formula & system & functional & remark & reverse activation barrier from the separately adsorbed products [eV] \\
\hline
reaction MoCp(CO)2* → Mo(CO)2* + (Cp)* on Mo(110) precovered with 11.4 O per nm² & surface cell area 1.75 nm² & optB88-vdW//rev-vdW-DF2 & the same calculation in rev-vdW-DF2 missed its lab check on clean surfaces' barriers; the layer rearranges into a higher form than its reference, and a lower one may exist; the layer has a lower arrangement that the search missed; the barrier may be far too high, as the path may not begin at the reactant's lowest pose & 2.13 \\